First-principles data

r²SCAN gives BaTa2N4 (space group Cc) a maximum longitudinal piezoelectric stress coefficient of 0.99 C m⁻², a max. longitudinal piezo coefficient d of 46.4 pC/N, a maximum shear piezoelectric coefficient d of 110 pC/N, a magnitude of d_h of 37.7 pC/N, a max. longitudinal piezo voltage constant g of 310 mV m/N and a max. coupling kt² of 14.4 %.

r²SCAN+U and HSE06 predicts that CuCrV4O12 (space group C2) has a maximum longitudinal piezoelectric stress coefficient of 0.20 C m⁻², a max. longitudinal piezo coefficient d of 3.5 pC/N, a maximum shear piezoelectric coefficient d of 6.7 pC/N, a magnitude of d_h of 0.3 pC/N, a max. longitudinal piezo voltage constant g of 39.1 mV m/N and a max. coupling kt² of 0.4 %.

r²SCAN+rVV10 and r²SCAN predicts that ordered Mg0.25Zn0.75Te (space group I-42m) has a maximum longitudinal piezoelectric stress coefficient of 0.00 C m⁻², a max. longitudinal piezo coefficient d of 0.0 pC/N, a maximum shear piezoelectric coefficient d of 0.2 pC/N, a magnitude of d_h of 0.0 pC/N, a max. longitudinal piezo voltage constant g of 0.5 mV m/N and a max. coupling kt² of 0.0 %.

r²SCAN gives BeGeN2 (space group Pna21) a maximum longitudinal piezoelectric stress coefficient of 0.28 C m⁻², a max. longitudinal piezo coefficient d of 0.7 pC/N, a maximum shear piezoelectric coefficient d of 1.0 pC/N, a magnitude of d_h of 0.1 pC/N, a max. longitudinal piezo voltage constant g of 8.2 mV m/N and a max. coupling kt² of 0.2 %.